Simulation summary

r²SCAN+rVV10 gives Na5Ag2Cl7 (space group No. 166) a formation enthalpy of -1.72 eV/atom. r²SCAN+U+rVV10 gives K3NaFeCl6 (space group No. 2) a mass density of 1.80 g/cm³ and an energy above the convex hull of competing phases of 102 meV/atom. In experiments on K3NaFeCl6 (rinneite, R-3c), the density is 2.348 g/cm³ (X-ray cell). r²SCAN+D4 predicts that HgSi2F6 (space group No. 14) has a lattice energy (E_latt) of 101.2 kJ mol⁻¹. r²SCAN+U fit to orders, Monte Carlo gives MnF3 (manganese(III) fluoride) (space group No. 14) (transition: Curie) a Curie temperature from exchange parameters fitted to energies of magnetic configurations of 180 K.